[r2SCAN on HSE06 geometries] α-quartz SiO2 [P3221, no. 154], nearest-neighbor Zr_Si–Zr_Si pair, charge +1, spin 1/2, about C1 symmetry, nucleus: Zr with 6 O at 1.90 to 2.83 Å, part of the defect, 2.17 Å from the atom with the most spin: quadrupole coupling eQVzz/h of ⁹¹Zr = -61.9 MHz, net spin on the atom (in its Voronoi cell) = -0.021 electrons
[r2SCAN+rVV10] amorphous Si3N4 slab bearing 4.3 NH2 and 4.3 NH per square nanometer of surface, etch step (*N)2(*NH)SiF + H2O(g) → (*N)2SiF(OH)···*NH2 (H2O adding across the Si-N back bond (to *NH)), at the Si that starts bonded to F at 1.61, N at 1.70, N at 1.78 and N at 1.82 Å, 1.16 nm² cell (remark: this method missed its lab check on barriers; its edge-sharing tetrahedra may be unusually reactive; one patch of a glass that a learned potential made; one site of one small amorphous model; other bonds change too; the surface is metastable, as it has a lower form): reverse barrier = 4.06 eV
[r2SCAN+rVV10] adsorbate-free Ir(111), band of the Ir-O stretch of O bonded to Ir and Mo (one mode per cell) at the reacting site after the step MoO2Cl* → MoO2* + Cl* (earlier: MoO2Cl2 dissociates at its bond to Cl), 1.0 nm² cell (remark: such values missed their lab check in r2SCAN+rVV10; the product may have lower forms): harmonic wavenumber = 372 cm-1
[r2SCAN + Landauer transport] Ti substituting for Al at the Σ9 (221)[1-10] symmetric tilt grain boundary in CsCl-type RuAl, 1.25 solute atoms per nm² (remark: this method missed its lab check on pure metals' clean boundaries; the solute hardly binds there; the solute's site lies off the boundary plane; may not be converged): specific resistance added to the clean boundary's = 0.084 fΩ m², specific resistance = 0.934 fΩ m², mean electron reflection probability = 56.3 %, Landauer conductance per area = 0.6025 ×10¹⁵ S/m²
[DD-PBE0 on r2SCAN geometries] an extra Ru atom in amorphous La2Hf2O7, charge +2, Fermi level at mid-gap, mean over cells' lowest sites (remark: not checked against measurements; a learned potential made the glass; the glass settled further in some cells): solution energy (against a free Ru atom) = -3.31 eV
[HSE06 ΔSCF on r2SCAN geometries] 4H-SiC, Ag_Si defect, 4H polytype, charge -3, on the Si site with 4 C at 1.88 to 1.89 Å, atom: C with 3 Si at 1.79 Å and 1 Ag at 2.14 Å, 2.1 Å from the defect (remark: such values missed their lab check): core-level C 1s binding-energy shift (relative to the same site in the perfect crystal) = -2.39 eV, core-level C 1s binding-energy shift (relative to the mean over C's sites in the perfect crystal) = -2.36 eV
[HSE06] θ-Al2O3, nearest-neighbor V_Al–Hf_Al pair, charge -1, spin 1/2, on the Al site with 4 O at a mean 1.77 Å and the Al site with 6 O at a mean 1.93 Å, about Cs symmetry, nucleus: Al with 4 O at 1.75 to 1.79 Å, 4.33 Å from the atom with the most spin, mean of 2 alike (remark: the isotropic part lacks core polarization): principal ²⁷Al hyperfine value (smallest in size) = 0.39 MHz, principal ²⁷Al hyperfine value (middle in size) = 0.44 MHz, principal ²⁷Al hyperfine value (largest in size) = 1.49 MHz
[RPBE ΔSCF on r2SCAN+rVV10 geometries] adsorbate-free Pd(111), C atom (bonded to O and 2 C, and to Pd of the surface; C-O 1.33 Å, C-C 1.47 to 1.53 Å, C-surface Pd 2.12 Å) of intact adsorbed hexafluoroacetylacetone (enol), coverage 0.95 per nm² (remark: not checked against measurements): core-level C 1s binding-energy shift (relative to C bonded to O and 2 C in gaseous Hhfac, 1.23, 1.43 and 1.54 Å from its heavy neighbours, after adding the adsorbate-free surface's work function) = -3.45 eV